First-principles data

Compound; Case; Theory; Remark; Defect transition level (0/-1) above E_V of In0.5Ga0.5As [eV]
vacancy on an O site with H incorporated, near the interface of Al2O3 on In0.5Ga0.5As(001) with As termination; located 2.8 Å into the amorphous Al2O3 film from interface 1, the upper As-terminated (001) In0.5Ga0.5As surface; TASK; "one site in one model; a metastable level in HSE06; includes a wider rearrangement of the stack; the same calculation in HSE06 missed its lab check"; 0.04